DFT results

formula; symmetry; method; result
La3Cu3In; Cmcm; DFT (r2SCAN); "n(In 5s) per atom summed over filled states 1.2; mean energy of the filled indium 5s states measured from the Fermi level -5.65 eV; n(In 5p) per atom summed over filled states 2.5; mean energy of the filled indium 5p states measured from the Fermi level -1.74 eV"
Mg8Rh2Zn; C2/m; DFT (r2SCAN); "n(Rh 4d) per atom summed over filled states 9.0; mean energy of the filled rhodium 4d states measured from the Fermi level -2.16 eV; n(Zn 3d) per atom summed over filled states 10; mean energy of the filled zinc 3d states measured from the Fermi level -7.38 eV"